Calculations on the reaction [C2H3O2]* + Ru(EtCp)2 → EtCp* + [C2H3O2]Ru(EtCp)* (Ru(EtCp)2 = bis(ethylcyclopentadienyl)ruthenium) at a full inhibitor layer of acetic acid (bound by AcOH + OH* → C2H3O2* + H2O; 6.7 per nm²), less one molecule per cell, on a-HfO₂ (6.7 OH/nm²) (simulation cell cross-section 1.19 nm²) with optB88-vdW//r2SCAN+rVV10 (remark: not checked against measurements; from a constrained structure, not a true saddle; one patch of a glass that a learned potential made) yield a transition-state energy relative to the separated reactants of 3.55 eV and a barrier height measured from the adsorbed state of 4.41 eV. Calculations on the Mg–Se pair (neutral atoms, isolated) (lowest-energy state found, with respect to the isolated atoms) with scalar-relativistic LDA (remark: not checked against measurements) yield a two-body interaction energy at 1.1 Å separation of 43.75 eV, a two-body interaction energy at 1.2 Å separation of 29.42 eV, a two-body interaction energy at 1.3 Å separation of 19.58 eV, a two-body interaction energy at 1.4 Å separation of 12.56 eV, a two-body interaction energy at 1.5 Å separation of 7.478 eV and a two-body interaction energy at 1.6 Å separation of 3.845 eV.